DFT results

Within ωB97M-V//r2SCAN+rVV10, the reaction O-H* + HfCpCl3 → O-HfCl3* + CpH (HfCpCl3 = trichloro(cyclopentadienyl)hafnium) at a full inhibitor layer of acetylacetone (enol) (bound by Hacac + OH* → C5H7O2* + H2O; 3.3 per nm²) on amorphous HfO2 with 6.7 OH per nm² (1.19 nm² cell) (remark: not checked against measurements; a surface atom is drawn up, over an unknown barrier; one patch of a glass that a learned potential made) is found to have a final-state energy with products adsorbed, relative to reactants at infinite separation of 0.46 eV and a ΔEr for non-interacting reactants going to non-interacting products of 0.95 eV.
Within transition-state theory on optB88-vdW//r2SCAN+rVV10, the reaction MoCp2H2 → C10H11Mo* + H* (by C-H scission; MoCp2H2 = bis(cyclopentadienyl)dihydridomolybdenum) at a full inhibitor layer of aniline (bound by aniline → C6H6N* + ½ H2; 2.7 per nm²) on bare W(110) (1.48 nm² cell, gas at 10 Pa) (remark: not checked against measurements; an unconfirmed saddle; the inhibitors move aside, over an unknown barrier; with estimated vibrations) is found to have a log10 of the rate constant from the adsorbed state in s⁻¹ at 250 °C of -0.6.
HfCl4 adsorbed on a full inhibitor layer of butylsilane (bound by SiH3(nBu) → SiC4H10* + H2; 6.3 per nm²) on clean (0001) facet of Ru (1.57 nm² surface unit cell) was studied in r2SCAN+rVV10 (remark: not checked against measurements; the reference layer relaxed to a lower form), where its E_ads of the molecule (negative = bound) equals -0.36 eV.
The reaction [C2H3O2]* + Mo(MeCp)(CO)2(NO) → [C2H3O2]Mo(MeCp)(CO)(NO)* + CO (Mo(MeCp)(CO)2(NO) = dicarbonyl(methylcyclopentadienyl)(nitrosyl)molybdenum) at a full inhibitor layer of acetic acid (bound by AcOH + OH* → C2H3O2* + H2O; 3.4 per nm²) on amorphous SiO2 with 4.1 OH per nm² (1.45 nm² cell) was studied in r2SCAN+rVV10 (remark: not checked against measurements; from a constrained structure, not a true saddle; one patch of a glass that a learned potential made; the slab has a lower form), where its energy of the transition state with respect to the separated reactants equals 0.83 eV and its activation barrier relative to the adsorbed state equals 1.56 eV.